| Crystal | Case | Theory | Remark | Bond dissociation energy (BDE) at 0 K [eV] |
|---|---|---|---|---|
| the gas-phase dissociation iPrNH2 → CH3CHNH2 + CH3 | parent molecule: isopropylamine | r2SCAN-D4//ωB97X-D3(BJ) | not checked against measurements | 3.10 |
| the gas-phase dissociation SiMe(OMe)3 → SiMe(OMe)2 + OCH3 | - | ωB97M-V//ωB97X-D3(BJ) | not checked against measurements | 5.28 |
| gas-phase dissociation nPrOH → CH2CH2OH + CH3 | parent molecule: 1-propanol | r2SCAN-D4//ωB97X-D3(BJ) | not checked against measurements | 3.41 |
| cleavage of the IrOF₂–O bond in gas-phase IrO₂F₂ | - | PBE0-D3(BJ)//ωB97X-D3(BJ) | not checked against measurements | 3.13 |
| gas-phase dissociation AlMe2(NH2) → AlMe2 + NH2 | - | ωB97M-V//ωB97X-D3(BJ) | not checked against measurements | 4.77 |
| gas-phase SO homolysis to S and O | - | CCSD(T)//ωB97X-D3(BJ) | not checked against measurements | 5.24 |
| cleavage of the SiFCl–Cl bond in gas-phase SiFCl₂ | - | B2GP-PLYP-D3(BJ)//ωB97X-D3(BJ) | not checked against measurements | 2.75 |
| the gas-phase dissociation ICl2 → ICl + Cl | - | r2SCAN-D4//ωB97X-D3(BJ) | not checked against measurements | 1.28 |
| cleavage of the AsCl–F bond in gas-phase AsFCl | - | B2GP-PLYP-D3(BJ)//ωB97X-D3(BJ) | not checked against measurements | 4.33 |
| Ag–C₂H₄ bond cleavage in gas-phase Ag(C₂H₄) | - | B2GP-PLYP-D3(BJ)//ωB97X-D3(BJ) | not checked against measurements | 0.12 |
| cleavage of the S(O)H–H bond in gas-phase S(O)H₂ | - | B2GP-PLYP-D3(BJ)//ωB97X-D3(BJ) | not checked against measurements | 2.32 |
| As–OH bond cleavage in gas-phase As(OH) | - | ωB97M-V//ωB97X-D3(BJ) | not checked against measurements | 3.23 |
| cleavage of the SCl–O bond in gas-phase SOCl | - | CCSD(T)//ωB97X-D3(BJ) | not checked against measurements | 4.70 |
| cleavage of the PdI–I bond in gas-phase PdI₂ | - | CCSD(T)//ωB97X-D3(BJ) | not checked against measurements; includes a large, rough spin-orbit shift | 1.72 |
| reaction SiF₃(OSiH₃)(g) → SiF₃(g) + SiH₃O(g) | - | B2GP-PLYP-D3(BJ)//ωB97X-D3(BJ) | not checked against measurements | 6.21 |
| gas-phase dissociation SnCl2(OiPr) → SnCl2 + OiPr | - | PBE0-D3(BJ)//ωB97X-D3(BJ) | not checked against measurements | 1.35 |
| the gas-phase dissociation IrMe → Ir + CH3 | - | ωB97M-V//ωB97X-D3(BJ) | not checked against measurements | 2.85 |
| the gas-phase dissociation AlCl2(OSiH3) → AlCl(OSiH3) + Cl | - | PBE0-D3(BJ)//ωB97X-D3(BJ) | not checked against measurements | 4.87 |
| reaction MoO₂(NH₂)₂(g) → MoO₂(NH₂)(g) + NH₂(g) | - | B2GP-PLYP-D3(BJ)//ωB97X-D3(BJ) | not checked against measurements | 3.86 |
| gas-phase dissociation CuCp(thf) → Cu(thf) + Cp | thf: tetrahydrofuran | ωB97M-V//ωB97X-D3(BJ) | not checked against measurements | 3.13 |
| gas-phase dissociation MgEtCl → MgCl + C2H5 | - | PBE0-D3(BJ)//ωB97X-D3(BJ) | not checked against measurements | 2.24 |
| gas-phase dissociation MeNH2 → NHMe + H | parent molecule: methylamine | PBE0-D3(BJ)//ωB97X-D3(BJ) | not checked against measurements | 4.05 |
| the gas-phase dissociation OsMe3 → OsMe2 + CH3 | - | CCSD(T)//ωB97X-D3(BJ) | not checked against measurements | 2.57 |
| gas-phase dissociation SbH2(OEt) → SbH2 + OEt | - | r2SCAN-D4//ωB97X-D3(BJ) | not checked against measurements; a structure keeps a stray imaginary mode | 2.50 |
| cleavage of the SnH₂Br–H bond in gas-phase SnH₃Br | - | PBE0-D3(BJ)//ωB97X-D3(BJ) | not checked against measurements | 3.00 |
| cleavage of the AlH₂–H bond in gas-phase AlH₃ | - | CCSD(T)//ωB97X-D3(BJ) | not checked against measurements | 3.60 |
| gas-phase dissociation MgCp → Mg + Cp | - | r2SCAN-D4//ωB97X-D3(BJ) | not checked against measurements | 2.13 |
| cleavage of the TaI–I bond in gas-phase TaI₂ | - | r2SCAN-D4//ωB97X-D3(BJ) | not checked against measurements; includes a large, rough spin-orbit shift; a ground state's spin is unsure | 3.95 |
| gas-phase dissociation SiCl2(OiPr) → SiCl2 + OiPr | - | CCSD(T)//ωB97X-D3(BJ) | not checked against measurements | 3.17 |
| the gas-phase dissociation SnMeCl → SnCl + CH3 | - | B2GP-PLYP-D3(BJ)//ωB97X-D3(BJ) | not checked against measurements | 2.33 |
| gas-phase dissociation Ru(CO)2(PMe3) → Ru(CO)(PMe3) + CO | - | B2GP-PLYP-D3(BJ)//ωB97X-D3(BJ) | not checked against measurements; a ground state's spin is unsure | 1.98 |
| gas-phase dissociation n-C3F7 → C2F5 + CF2 | parent molecule: heptafluoropropyl radical | r2SCAN-D4//ωB97X-D3(BJ) | not checked against measurements | 2.42 |